Relaxed structures from a DFT study of Ga on Mg's site in MgZnO2 (Pmc21)

They can include metastable forms and reference structures, such as a clean host or a free molecule. Learned potentials proposed many of the starting structures, and made any amorphous part.

A periodic cell (GaMg15O32Zn16, charge +1), relaxed in r2SCAN with forces of up to 0.16 eV/Å left:
64
Lattice="-6.5291 5.614 5.1527 -6.5291 5.614 -5.1527 -6.5291 -5.614 5.1527" pbc="T T T"
Mg -9.793 4.661 -2.574
Mg -6.526 4.661 -2.567
O -8.156 3.758 -1.999
O -4.896 3.757 -1.999
O -9.788 6.537 -1.979
Mg -9.79 0.949 -0.005
Mg -3.262 0.949 -0.004
Mg -6.526 0.971 0.006
Zn -11.435 3.77 -0.009
Zn -8.156 3.751 -0.006
Zn -4.898 3.751 -0.006
Mg -13.055 6.573 0.002
Mg -9.795 6.568 0.001
Zn -11.391 9.347 -0.012
O -11.509 1.814 0.561
O -8.175 1.871 0.588
O -4.877 1.871 0.588
O -13.055 4.693 0.613
O -9.803 4.684 0.596
O -6.527 4.711 0.609
O -11.427 7.487 0.59
O -13.054 10.399 0.577
Mg -9.788 -0.953 2.579
Mg -6.526 -0.947 2.565
Zn -14.689 1.866 2.616
Zn -11.421 1.865 2.616
Zn -8.154 1.872 2.577
Zn -4.899 1.871 2.577
Mg -13.055 4.665 2.588
Mg -9.791 4.659 2.57
Mg -6.526 4.65 2.573
Zn -14.685 7.483 2.582
Zn -11.426 7.482 2.583
O -8.152 -1.865 3.166
O -4.901 -1.865 3.168
O -13.055 0.918 3.167
O -9.793 0.924 3.175
O -6.526 0.92 3.181
O -14.69 3.745 3.155
O -11.42 3.745 3.155
O -8.155 3.762 3.167
O -4.896 3.761 3.167
O -16.328 6.532 3.18
O -13.056 6.537 3.185
O -9.783 6.531 3.181
Ga -6.526 -4.667 5.143
Zn -8.147 -1.843 5.142
Mg -13.055 0.958 5.139
Zn -8.189 3.736 5.141
Mg -9.786 0.954 5.154
Zn -14.685 3.751 5.152
Zn -11.426 3.752 5.152
O -8.072 -3.798 5.713
O -9.778 -0.93 5.748
O -14.683 1.859 5.742
O -11.427 1.859 5.741
O -8.154 1.875 5.742
O -13.056 4.703 5.747
O -16.322 4.7 5.759
O -9.788 4.7 5.758
Mg -9.79 -0.955 7.722
Zn -14.717 1.887 7.713
Zn -11.394 1.888 7.712
O -13.054 0.925 8.421

A periodic cell (GaMg15O32Zn16, charge -1), relaxed in r2SCAN with forces of up to 0.12 eV/Å left:
64
Lattice="-6.5291 5.614 5.1527 -6.5291 5.614 -5.1527 -6.5291 -5.614 5.1527" pbc="T T T"
Mg -6.525 4.686 -2.414
O -8.193 3.737 -2.01
O -4.859 3.735 -2.008
O -9.817 6.512 -1.978
Mg -9.84 0.964 0.006
Mg -6.526 0.963 -0.002
Mg -3.214 0.965 0.006
Zn -11.444 3.721 0.012
Zn -8.215 3.708 -0.032
Zn -4.84 3.709 -0.03
Mg -9.836 6.565 -0.021
Zn -11.459 9.397 0.015
O -6.529 4.543 0.459
O -8.183 1.833 0.578
O -4.87 1.833 0.579
O -13.057 4.717 0.587
O -9.807 4.697 0.605
O -11.448 7.492 0.573
O -11.44 1.874 0.717
O -13.055 10.322 0.757
Mg -6.524 4.604 2.454
Mg -9.779 -0.961 2.556
Mg -6.526 -0.966 2.576
Mg -3.275 -0.958 2.556
Zn -8.165 1.866 2.562
Zn -4.889 1.865 2.563
Mg -13.055 4.683 2.558
Mg -9.776 4.669 2.576
Zn -14.693 7.476 2.561
Zn -11.418 7.474 2.562
Zn -14.665 1.867 2.712
Zn -11.445 1.865 2.711
O -14.687 3.799 3.149
O -11.423 3.797 3.147
O -8.158 -1.874 3.169
O -4.894 -1.872 3.169
O -9.763 0.896 3.173
O -6.527 0.913 3.16
O -8.143 3.75 3.162
O -4.908 3.747 3.163
O -16.332 6.544 3.182
O -13.056 6.547 3.179
O -9.777 6.544 3.182
O -13.055 0.934 3.35
Ga -6.528 -4.66 5.068
Mg -9.745 0.949 5.13
Mg -6.527 0.965 5.127
Zn -14.701 3.793 5.133
Zn -11.407 3.794 5.131
Zn -8.14 -1.894 5.165
Zn -8.122 3.783 5.167
Mg -13.053 0.953 5.384
O -14.793 1.929 5.632
O -11.315 1.931 5.63
O -8.134 1.879 5.725
O -16.343 4.718 5.745
O -9.765 4.719 5.745
O -9.776 -0.918 5.759
O -13.054 4.709 5.761
O -8.144 -3.739 5.873
O -13.051 0.899 7.44
Mg -9.806 -0.945 7.73
Zn -14.695 1.872 7.661
Zn -11.408 1.877 7.656

A periodic cell (GaMg39O80Zn40, charge +1), relaxed in r2SCAN:
160
Lattice="13.0582 0 0 6.5291 5.614 -10.3053 6.5291 11.228 5.1527" pbc="T T T"
Mg 16.32 4.649 -7.722
Mg 6.53 4.657 -7.704
Mg 9.797 4.65 -7.722
Mg 13.058 4.654 -7.727
Zn 8.156 7.481 -7.672
Zn 11.429 7.491 -7.723
Zn 14.681 7.489 -7.721
Zn 17.953 7.481 -7.672
Mg 9.797 10.274 -7.719
Mg 13.057 10.275 -7.726
Mg 16.316 10.275 -7.719
Mg 19.586 10.279 -7.715
O 17.952 9.36 -7.151
O 21.219 9.36 -7.151
O 6.526 6.527 -7.121
O 9.788 6.53 -7.137
O 13.055 6.528 -7.128
O 16.324 6.529 -7.136
O 11.427 9.368 -7.136
O 14.687 9.367 -7.136
O 13.055 12.148 -7.119
O 16.315 12.147 -7.121
O 19.585 12.147 -7.123
O 22.854 12.146 -7.121
Zn 4.894 3.739 -5.152
Zn 8.164 3.74 -5.153
Zn 11.431 3.745 -5.157
Zn 14.687 3.744 -5.157
Mg 9.797 6.566 -5.152
Mg 13.056 6.569 -5.153
Mg 16.316 6.565 -5.152
Mg 19.588 12.187 -5.15
Zn 14.731 14.959 -5.161
Zn 24.451 14.959 -5.16
Mg 6.527 6.564 -5.136
Zn 8.163 9.359 -5.145
Zn 11.424 9.357 -5.143
Zn 14.684 9.357 -5.143
Zn 17.946 9.359 -5.145
Mg 13.059 12.181 -5.148
Mg 16.32 12.186 -5.147
Mg 22.856 12.186 -5.147
Zn 17.961 14.971 -5.146
Zn 21.213 14.971 -5.148
O 6.529 4.688 -4.556
O 9.798 4.69 -4.554
O 16.318 4.69 -4.553
O 8.163 7.471 -4.573
O 11.425 7.472 -4.565
O 14.688 7.472 -4.565
O 17.95 7.471 -4.573
O 19.585 10.307 -4.563
O 11.436 13.104 -4.558
O 14.683 13.104 -4.558
O 17.953 13.091 -4.563
O 21.223 13.091 -4.564
O 13.061 16.005 -4.565
O 13.059 4.694 -4.549
O 9.792 10.313 -4.548
O 13.055 10.313 -4.543
O 16.318 10.313 -4.548
O 16.32 15.929 -4.54
O 19.588 15.928 -4.544
O 22.857 15.927 -4.541
Zn 4.903 1.866 -2.571
Zn 8.16 1.867 -2.571
Zn 11.391 1.886 -2.593
Zn 14.721 1.886 -2.593
Mg 6.528 4.65 -2.58
Mg 9.792 4.658 -2.581
Mg 13.057 4.663 -2.582
Mg 16.323 4.658 -2.58
Zn 8.159 7.481 -2.578
Zn 11.422 7.484 -2.574
Zn 14.685 7.484 -2.573
Zn 17.948 7.481 -2.578
Mg 9.794 10.266 -2.573
Mg 13.059 10.266 -2.569
Mg 16.323 10.266 -2.573
Mg 19.588 10.263 -2.589
Zn 11.433 13.087 -2.562
Zn 14.694 13.087 -2.562
Zn 17.96 13.089 -2.576
Zn 21.227 13.089 -2.576
O 4.893 3.749 -1.987
O 8.165 3.749 -1.988
O 11.43 3.744 -1.978
O 14.685 3.744 -1.979
O 6.526 6.525 -1.982
O 9.791 6.524 -1.972
O 13.054 6.525 -1.968
O 16.318 6.524 -1.972
O 8.159 9.363 -1.989
O 11.425 9.363 -1.984
O 14.692 9.362 -1.984
O 17.959 9.363 -1.989
O 9.797 12.141 -1.971
O 13.062 12.14 -1.966
O 16.328 12.142 -1.972
O 19.592 12.136 -1.986
O 11.43 14.979 -1.997
O 14.688 14.979 -1.998
O 17.957 14.974 -1.988
O 21.219 14.973 -1.988
Mg 3.268 0.945 0.002
Mg 9.791 0.943 0.003
Ga 13.058 0.944 -0.001
Mg 6.53 0.96 0.009
Zn 4.904 3.747 0.001
Zn 8.159 3.746 0
Zn 11.432 3.772 -0.001
Zn 14.687 3.772 -0.002
Mg 6.53 6.571 -0.007
Mg 9.795 6.567 0.002
Mg 13.058 6.574 0.005
Mg 16.323 6.567 0.002
Zn 8.168 9.357 0
Zn 11.432 9.354 0.006
Zn 14.694 9.354 0.006
Zn 17.96 9.356 0
Mg 9.796 12.177 -0.001
Mg 13.061 12.177 0.008
Mg 16.326 12.176 -0.001
Mg 19.59 12.176 -0.026
O 1.552 1.815 0.57
O 11.506 1.815 0.571
O 4.883 1.861 0.59
O 8.178 1.861 0.591
O 3.257 4.68 0.608
O 6.531 4.697 0.604
O 9.804 4.681 0.608
O 13.059 4.687 0.614
O 8.161 7.474 0.59
O 11.425 7.47 0.596
O 14.692 7.469 0.596
O 17.956 7.473 0.59
O 9.796 10.308 0.606
O 13.062 10.306 0.613
O 16.329 10.307 0.606
O 19.592 10.319 0.615
O 11.425 13.085 0.592
O 14.698 13.086 0.592
O 17.969 13.081 0.595
O 21.21 13.08 0.595
Zn 4.895 7.48 2.577
Zn 8.156 7.48 2.576
Zn 11.421 7.486 2.585
Zn 14.689 7.485 2.585
Mg 6.53 10.259 2.572
Mg 9.796 10.269 2.572
Mg 13.059 10.27 2.585
Mg 16.322 10.268 2.572
O 8.157 9.374 3.173
O 11.422 9.37 3.172
O 14.695 9.369 3.17
O 17.961 9.373 3.173
O 9.783 12.143 3.19
O 13.06 12.146 3.188
O 16.333 12.141 3.191
O 19.586 12.147 3.272

A periodic cell (GaMg15O32Zn16, charge +1), relaxed in HSE06 with forces of up to 0.12 eV/Å left:
64
Lattice="-6.5291 5.614 5.1527 -6.5291 5.614 -5.1527 -6.5291 -5.614 5.1527" pbc="T T T"
Mg -9.793 4.659 -2.573
Mg -6.526 4.663 -2.569
O -8.154 3.76 -1.997
O -4.898 3.76 -1.997
O -9.786 6.538 -1.984
Mg -9.785 0.948 -0.008
Mg -3.268 0.948 -0.008
Mg -6.526 0.969 0.004
Zn -8.155 3.749 -0.006
Zn -4.897 3.749 -0.006
Zn -11.435 3.772 -0.009
Mg -13.055 6.578 -0.001
Mg -9.796 6.571 -0.001
Zn -11.387 9.351 -0.011
O -11.506 1.812 0.559
O -8.173 1.87 0.59
O -4.88 1.87 0.59
O -13.055 4.699 0.608
O -9.803 4.687 0.594
O -6.526 4.711 0.608
O -11.427 7.491 0.592
O -13.056 10.406 0.569
Mg -9.789 -0.955 2.579
Mg -6.526 -0.95 2.565
Zn -14.685 1.869 2.615
Zn -11.425 1.869 2.615
Zn -8.154 1.875 2.578
Zn -4.899 1.875 2.577
Mg -6.526 4.643 2.573
Mg -13.055 4.661 2.585
Mg -9.793 4.655 2.57
Zn -14.682 7.485 2.585
Zn -11.428 7.485 2.585
O -8.152 -1.865 3.169
O -4.9 -1.865 3.169
O -13.055 0.917 3.169
O -9.795 0.924 3.169
O -6.526 0.919 3.177
O -14.689 3.745 3.158
O -11.421 3.745 3.157
O -8.156 3.763 3.17
O -4.896 3.762 3.171
O -16.324 6.528 3.176
O -13.055 6.532 3.182
O -9.786 6.529 3.176
Ga -6.525 -4.66 5.144
Zn -8.146 -1.843 5.144
Mg -13.055 0.958 5.14
Zn -8.195 3.736 5.142
Mg -9.785 0.957 5.151
Zn -14.682 3.746 5.152
Zn -11.428 3.746 5.152
O -8.074 -3.803 5.711
O -9.779 -0.927 5.746
O -14.683 1.855 5.75
O -11.428 1.855 5.75
O -8.154 1.876 5.745
O -13.055 4.701 5.745
O -16.316 4.701 5.757
O -9.794 4.701 5.758
Mg -9.789 -0.959 7.722
Zn -14.718 1.888 7.719
Zn -11.392 1.887 7.719
O -13.055 0.918 8.425

A periodic cell (GaMg15O32Zn16, net moment 1 μB), relaxed in HSE06 with forces of up to 0.17 eV/Å left:
64
Lattice="-6.5291 5.614 5.1527 -6.5291 5.614 -5.1527 -6.5291 -5.614 5.1527" pbc="T T T"
Mg -6.526 4.665 -2.573
O -8.155 3.757 -2.008
O -4.897 3.757 -2.008
O -9.788 6.534 -1.988
Mg -9.79 0.949 -0.017
Mg -3.262 0.949 -0.017
Mg -6.526 0.967 -0.009
Zn -11.436 3.766 -0.02
Zn -8.159 3.751 -0.016
Zn -4.893 3.751 -0.016
Mg -9.795 6.569 -0.01
Zn -11.394 9.358 -0.021
O -11.509 1.812 0.55
O -8.172 1.868 0.574
O -4.88 1.868 0.573
O -13.055 4.705 0.596
O -9.804 4.69 0.585
O -6.526 4.705 0.598
O -11.426 7.491 0.576
O -13.055 10.41 0.569
Mg -9.79 -0.953 2.568
Mg -6.526 -0.952 2.555
Mg -3.262 -0.953 2.568
Zn -14.685 1.867 2.6
Zn -11.426 1.867 2.6
Zn -8.157 1.869 2.563
Zn -4.896 1.869 2.563
Mg -6.526 4.644 2.561
Mg -13.055 4.663 2.571
Mg -9.791 4.657 2.559
Zn -14.683 7.483 2.57
Zn -11.428 7.483 2.569
O -14.689 3.748 3.146
O -11.421 3.748 3.146
O -8.155 -1.865 3.154
O -4.897 -1.865 3.154
O -13.055 0.916 3.171
O -9.793 0.92 3.165
O -6.526 0.916 3.165
O -8.156 3.757 3.156
O -4.896 3.757 3.156
O -16.322 6.528 3.168
O -13.055 6.532 3.171
O -9.789 6.529 3.168
Ga -6.527 -4.661 5.129
Zn -8.145 -1.848 5.133
Mg -13.055 0.956 5.142
Mg -9.786 0.955 5.143
Mg -6.526 0.965 5.139
Zn -14.683 3.75 5.14
Zn -11.428 3.75 5.14
Zn -8.187 3.744 5.132
O -8.072 -3.801 5.703
O -9.777 -0.924 5.738
O -14.685 1.86 5.734
O -11.425 1.86 5.734
O -8.155 1.877 5.729
O -16.318 4.703 5.748
O -13.055 4.705 5.737
O -9.793 4.703 5.748
Mg -9.79 -0.957 7.711
Zn -14.712 1.881 7.709
Zn -11.398 1.881 7.708
O -13.055 0.913 8.411

A periodic cell (GaMg15O32Zn16, charge -1), relaxed in HSE06:
64
Lattice="-6.5291 5.614 5.1527 -6.5291 5.614 -5.1527 -6.5291 -5.614 5.1527" pbc="T T T"
Mg -6.526 4.683 -2.403
O -8.193 3.737 -1.996
O -4.858 3.737 -1.996
O -9.813 6.514 -1.979
Mg -9.852 0.961 0.001
Mg -6.526 0.963 -0.003
Mg -3.2 0.961 0.001
Zn -11.448 3.713 0.008
Zn -8.213 3.706 -0.021
Zn -4.839 3.706 -0.02
Mg -9.837 6.563 -0.021
Zn -11.46 9.397 0.007
O -6.526 4.541 0.469
O -8.189 1.827 0.576
O -4.863 1.827 0.576
O -13.055 4.718 0.585
O -9.813 4.692 0.603
O -11.449 7.494 0.571
O -11.456 1.865 0.72
O -13.055 10.315 0.77
Mg -6.526 4.627 2.472
Mg -9.784 -0.956 2.556
Mg -6.526 -0.969 2.577
Mg -3.268 -0.955 2.556
Zn -8.167 1.863 2.56
Zn -4.885 1.863 2.56
Mg -13.055 4.683 2.557
Mg -9.776 4.672 2.577
Zn -14.689 7.484 2.557
Zn -11.421 7.484 2.557
Zn -14.659 1.867 2.715
Zn -11.451 1.866 2.713
O -14.687 3.799 3.15
O -11.423 3.799 3.149
O -8.163 -1.866 3.167
O -4.889 -1.866 3.167
O -9.769 0.9 3.173
O -6.526 0.913 3.155
O -8.146 3.743 3.156
O -4.907 3.743 3.156
O -16.323 6.549 3.175
O -13.055 6.549 3.175
O -9.786 6.549 3.174
O -13.055 0.932 3.351
Ga -6.529 -4.684 5.069
Mg -9.744 0.949 5.131
Mg -6.526 0.965 5.124
Zn -14.701 3.793 5.13
Zn -11.409 3.794 5.13
Zn -8.134 -1.901 5.161
Zn -8.122 3.783 5.159
Mg -13.055 0.957 5.388
O -14.8 1.933 5.634
O -11.309 1.934 5.632
O -8.132 1.881 5.723
O -16.343 4.714 5.743
O -9.768 4.715 5.744
O -9.769 -0.922 5.756
O -13.055 4.709 5.759
O -8.128 -3.747 5.875
O -13.053 0.915 7.429
Mg -9.806 -0.942 7.73
Zn -14.696 1.878 7.663
Zn -11.411 1.88 7.661

A periodic cell (GaMg15O32Zn16, charge +1), relaxed in DD-RSH-CAM with forces of up to 0.14 eV/Å left:
64
Lattice="-6.5291 5.614 5.1527 -6.5291 5.614 -5.1527 -6.5291 -5.614 5.1527" pbc="T T T"
Mg -9.791 4.668 -2.572
Mg -6.526 4.672 -2.565
O -8.153 3.764 -2.003
O -4.899 3.765 -2.003
O -9.784 6.54 -1.978
Mg -9.782 0.938 -0.008
Mg -3.271 0.938 -0.008
Mg -6.526 0.957 0.003
Zn -8.156 3.75 -0.007
Zn -4.896 3.75 -0.007
Zn -11.435 3.773 -0.01
Mg -13.055 6.572 -0.001
Mg -9.795 6.563 0
Zn -11.389 9.354 -0.012
O -11.511 1.805 0.549
O -8.172 1.865 0.583
O -4.881 1.865 0.583
O -13.055 4.699 0.61
O -9.802 4.686 0.6
O -6.526 4.707 0.615
O -11.426 7.488 0.585
O -13.057 10.415 0.574
Mg -9.79 -0.946 2.58
Mg -6.526 -0.942 2.568
Zn -14.683 1.869 2.613
Zn -11.427 1.869 2.613
Zn -8.155 1.873 2.576
Zn -4.897 1.873 2.576
Mg -6.526 4.647 2.574
Mg -13.055 4.668 2.584
Mg -9.793 4.664 2.572
Zn -14.682 7.484 2.583
Zn -11.428 7.485 2.583
O -8.154 -1.861 3.164
O -4.898 -1.862 3.163
O -13.055 0.919 3.177
O -9.797 0.926 3.175
O -6.526 0.922 3.181
O -14.689 3.749 3.153
O -11.422 3.749 3.152
O -8.157 3.766 3.166
O -4.895 3.766 3.166
O -16.325 6.531 3.181
O -13.055 6.533 3.185
O -9.784 6.532 3.181
Ga -6.525 -4.664 5.147
Zn -8.146 -1.841 5.143
Mg -13.055 0.949 5.144
Zn -8.194 3.738 5.141
Mg -9.786 0.95 5.152
Zn -14.681 3.748 5.151
Zn -11.428 3.747 5.151
O -8.07 -3.811 5.701
O -14.682 1.852 5.745
O -11.429 1.851 5.746
O -8.155 1.873 5.738
O -9.779 -0.927 5.752
O -16.317 4.699 5.762
O -13.055 4.699 5.754
O -9.793 4.699 5.763
Mg -9.788 -0.951 7.724
Zn -14.716 1.886 7.719
Zn -11.395 1.885 7.72
O -13.056 0.915 8.44

A periodic cell (GaMg15O32Zn16, charge -1), relaxed in DD-RSH-CAM:
64
Lattice="-6.5291 5.614 5.1527 -6.5291 5.614 -5.1527 -6.5291 -5.614 5.1527" pbc="T T T"
Mg -6.525 4.68 -2.402
O -8.195 3.742 -1.996
O -4.856 3.741 -1.996
O -9.82 6.512 -1.97
Mg -9.849 0.955 0.002
Mg -6.526 0.955 -0.003
Mg -3.203 0.955 0.001
Zn -11.446 3.711 0.008
Zn -8.208 3.705 -0.019
Zn -4.844 3.706 -0.019
Mg -9.841 6.558 -0.02
Zn -11.458 9.395 0.005
O -6.526 4.538 0.471
O -8.187 1.821 0.572
O -4.865 1.822 0.572
O -13.055 4.713 0.593
O -9.812 4.691 0.605
O -11.452 7.488 0.569
O -11.453 1.857 0.731
O -13.055 10.318 0.779
Mg -6.526 4.65 2.466
Mg -9.783 -0.95 2.561
Mg -6.526 -0.963 2.575
Mg -3.27 -0.95 2.562
Zn -8.163 1.864 2.56
Zn -4.889 1.864 2.56
Mg -13.055 4.691 2.56
Mg -9.777 4.678 2.574
Zn -14.692 7.485 2.559
Zn -11.418 7.485 2.56
Zn -14.672 1.87 2.726
Zn -11.439 1.869 2.725
O -8.145 3.75 3.146
O -4.907 3.75 3.147
O -8.161 -1.862 3.16
O -4.891 -1.863 3.16
O -9.761 0.899 3.181
O -6.526 0.911 3.163
O -14.687 3.808 3.152
O -11.424 3.807 3.151
O -16.326 6.549 3.176
O -9.783 6.548 3.175
O -13.055 6.551 3.179
O -13.055 0.929 3.336
Ga -6.528 -4.688 5.122
Mg -9.74 0.944 5.131
Mg -6.526 0.955 5.128
Zn -14.707 3.794 5.132
Zn -11.404 3.795 5.132
Zn -8.135 -1.902 5.161
Zn -8.124 3.781 5.157
Mg -13.055 0.951 5.378
O -14.807 1.93 5.614
O -11.303 1.931 5.614
O -8.129 1.874 5.721
O -9.768 -0.922 5.757
O -16.345 4.717 5.752
O -13.056 4.708 5.761
O -9.765 4.717 5.753
O -8.131 -3.755 5.885
O -13.054 0.922 7.385
Zn -14.692 1.876 7.644
Zn -11.417 1.876 7.643
Mg -9.805 -0.935 7.726

A periodic cell (GaMg15O32Zn16, net moment 1 μB), relaxed in DD-RSH-CAM:
64
Lattice="-6.5291 5.614 5.1527 -6.5291 5.614 -5.1527 -6.5291 -5.614 5.1527" pbc="T T T"
Mg -6.526 4.675 -2.569
O -8.154 3.763 -2.013
O -4.898 3.763 -2.013
O -9.787 6.536 -1.985
Mg -9.786 0.936 -0.019
Mg -3.267 0.936 -0.019
Mg -6.526 0.958 -0.008
Zn -11.434 3.774 -0.021
Zn -8.156 3.751 -0.016
Zn -4.896 3.752 -0.016
Mg -9.795 6.562 -0.011
Zn -11.39 9.355 -0.022
O -11.509 1.81 0.542
O -8.173 1.864 0.569
O -4.88 1.864 0.569
O -13.055 4.702 0.6
O -9.8 4.689 0.591
O -6.526 4.707 0.608
O -11.427 7.485 0.572
O -13.055 10.4 0.574
Mg -9.79 -0.945 2.567
Mg -6.526 -0.94 2.555
Mg -3.262 -0.945 2.568
Zn -14.683 1.866 2.601
Zn -11.427 1.866 2.601
Zn -8.157 1.869 2.563
Zn -4.895 1.869 2.563
Mg -6.526 4.648 2.566
Mg -13.055 4.672 2.571
Mg -9.793 4.665 2.56
Zn -14.683 7.484 2.57
Zn -11.428 7.483 2.57
O -8.154 -1.859 3.15
O -4.898 -1.859 3.15
O -14.687 3.751 3.14
O -11.423 3.751 3.14
O -13.055 0.919 3.175
O -9.794 0.922 3.168
O -6.526 0.92 3.17
O -8.158 3.762 3.151
O -4.894 3.762 3.152
O -16.322 6.531 3.172
O -13.055 6.534 3.176
O -9.788 6.531 3.172
Ga -6.526 -4.676 5.132
Zn -8.147 -1.841 5.131
Mg -13.055 0.948 5.138
Mg -9.786 0.948 5.142
Mg -6.526 0.956 5.138
Zn -14.681 3.748 5.14
Zn -11.429 3.748 5.14
Zn -8.191 3.741 5.131
O -8.072 -3.804 5.694
O -9.78 -0.925 5.744
O -14.684 1.853 5.731
O -11.427 1.853 5.731
O -8.154 1.871 5.725
O -13.055 4.703 5.743
O -16.316 4.7 5.752
O -9.794 4.7 5.752
Mg -9.788 -0.949 7.713
Zn -14.716 1.883 7.708
Zn -11.395 1.883 7.709
O -13.055 0.916 8.416
